With r²SCAN, we obtain for a (11-20) slab of rhombohedral Ca2NiCu in R3m (4.0 Å film) a density of states within about 0.2 eV of the Fermi level of 0.714 states/eV per atom.

With HSE06, we obtain for a (001) slab of monoclinic Pd8Cu2In in C2/m (11.8 Å film) a density of states within about 0.2 eV of the Fermi level of 0.439 states/eV per atom.

Calculations on a (11-20) slab of trigonal Rh3NiAl6 in P3m1 (4.1 Å film) with r²SCAN yield a density of states within about 0.2 eV of the Fermi level of 0.691 states/eV per atom.

Calculations on the (110) surface of AuAgCu2 in Pmmm (4.4 Å film) with r²SCAN+SOC yield a density of states within about 0.2 eV of the Fermi level of 0.276 states/eV per atom.

Calculations on a (100) slab of orthorhombic ZrIrP in Pnma (9.7 Å film) with PBEsol yield a density of states within about 0.2 eV of the Fermi level of 0.421 states/eV per atom.

With MS-B86bl, we obtain for a (11-20) slab of rhombohedral ordered Sn0.25Ge0.75 in R-3 (10.3 Å film) a density of states within about 0.2 eV of the Fermi level of 0.340 states/eV per atom.

Calculations on a (11-20) slab of rhombohedral ordered InAs0.2Sb0.8 in R-3m (6.3 Å film) with rev-vdW-DF2 (remark: doubtful) yield a density of states within about 0.2 eV of the Fermi level of 0.413 states/eV per atom.

With PBEsol, we obtain for the (110) surface of Fe4Co3Pd in I41/amd (6.1 Å film) a density of states within about 0.2 eV of the Fermi level of 0.716 states/eV per atom, a spin polarisation near the Fermi level of -58.72 % and a largest spin moment on one atom of 3.007 μB.

Calculations on a (001) film of AuBi (about 12 Å thick, with Pd for the outermost Au) with r²SCAN (remark: doubtful) yield a density of states within about 0.2 eV of the Fermi level of 0.506 states/eV per atom.

With r²SCAN+SOC, we obtain for a (010) slab of monoclinic LaRhSi2 in P21/m (8.2 Å film) a density of states within about 0.2 eV of the Fermi level of 0.561 states/eV per atom.

With HSE06+D3(BJ), we obtain for a sheet of tetragonal RuS in P4/nmm (1 layer) a density of states within about 0.2 eV of the Fermi level of 0.208 states/eV per atom.

With r²SCAN+rVV10+SOC, we obtain for a (11-20) slab of trigonal VHfNbC3 in P3m1 (6.2 Å film) a density of states within about 0.2 eV of the Fermi level of 0.386 states/eV per atom.

With r²SCAN+rVV10, we obtain for a (100) slab of tetragonal MoCr4 in I4/m (9.7 Å film) a density of states within about 0.2 eV of the Fermi level of 0.874 states/eV per atom.

Calculations on a (001) slab of γ-LiFeO2 (6.1 Å film) with r²SCAN yield a density of states within about 0.2 eV of the Fermi level of 0.236 states/eV per atom, a spin polarisation near the Fermi level of -67.31 % and a largest spin moment on one atom of 4.107 μB.

With LDA, we obtain for a (001) slab of tetragonal VCr2 in I4/mmm (17.2 Å film) a density of states within about 0.2 eV of the Fermi level of 0.670 states/eV per atom, a spin polarisation near the Fermi level of 5.23 % and a largest spin moment on one atom of 1.853 μB.

Calculations on a (100) slab of tetragonal MoPt4 in I4/m (9.3 Å film) with HSE06 yield a density of states within about 0.2 eV of the Fermi level of 0.591 states/eV per atom.

With AM05, we obtain for a (110) slab of tetragonal Mg4Pd5Au in P4/mmm (9.1 Å film) (remark: doubtful) a density of states within about 0.2 eV of the Fermi level of 0.372 states/eV per atom.

With rev-vdW-DF2, we obtain for the (100) surface of Ag2In3 in C2/m (4.5 Å film) (remark: doubtful) a density of states within about 0.2 eV of the Fermi level of 0.451 states/eV per atom.

With HSE06, we obtain for a (100) slab of tetragonal Ru3CoAl4 in I4/mmm (10.4 Å film) a density of states within about 0.2 eV of the Fermi level of 0.453 states/eV per atom.

With LDA, we obtain for a (010) slab of monoclinic IrPdSi2 in P21/m (3.5 Å film) a density of states within about 0.2 eV of the Fermi level of 0.537 states/eV per atom.

With PBEsol, we obtain for Fe4Pt3Pd2 in C2/m a density of states within about 0.2 eV of the Fermi level of 0.789 states/eV per atom, a spin polarisation near the Fermi level of -50.48 % and a largest spin moment on one atom of 2.993 μB.

Calculations on a (0001) slab of rhombohedral Mn3Fe2Co2 in R-3m (13.9 Å film) with PBEsol yield a density of states within about 0.2 eV of the Fermi level of 1.651 states/eV per atom.

Calculations on a (110) slab of cubic ScZrRuFe in F-43m (6.7 Å film) with r²SCAN yield a density of states within about 0.2 eV of the Fermi level of 0.908 states/eV per atom, a spin polarisation near the Fermi level of -41.26 % and a largest spin moment on one atom of 2.536 μB.

With rev-vdW-DF2, we obtain for a (010) slab of orthorhombic NbW3Mo in Fmm2 (6.7 Å film) a density of states within about 0.2 eV of the Fermi level of 0.986 states/eV per atom.

Calculations on a (10-10) slab of hexagonal Zr3Co2PtAl3 in P-62m (12.0 Å film) with HSE03 yield a density of states within about 0.2 eV of the Fermi level of 0.600 states/eV per atom.

Calculations on cubic TiTaFeCo in F-43m with r²SCAN+rVV10 yield a density of states within about 0.2 eV of the Fermi level of 0.594 states/eV per atom, a mean Fermi velocity of 3.473 10⁵ m/s, a spin polarisation near the Fermi level of 64.19 % and a largest spin moment on one atom of 1.421 μB.

Calculations on a (11-20) slab of trigonal TaVN in P3m1 (7.5 Å film) with HSE06 yield a density of states within about 0.2 eV of the Fermi level of 0.387 states/eV per atom.

Calculations on a (101) slab of tetragonal NaPoSe2 in I41/amd (10.7 Å film) with TM yield a density of states within about 0.2 eV of the Fermi level of 0.171 states/eV per atom.

Calculations on a (101) film of Ta4PtNi (about 8 Å thick, with Pd for the outermost Ni) with r²SCAN yield a density of states within about 0.2 eV of the Fermi level of 0.907 states/eV per atom.

Calculations on a (100) slab of tetragonal Sc2HfP2 in P4/mbm (13.8 Å film) with optB88-vdW yield a density of states within about 0.2 eV of the Fermi level of 0.934 states/eV per atom.

Calculations on a (10-10) slab of hexagonal ScAgSn in P63mc (15.8 Å film) with PBEsol yield a density of states within about 0.2 eV of the Fermi level of 0.506 states/eV per atom.

With rev-vdW-DF2, we obtain for the (111) surface of Rh3Sn in Pm-3m (4.5 Å film) a density of states within about 0.2 eV of the Fermi level of 1.301 states/eV per atom.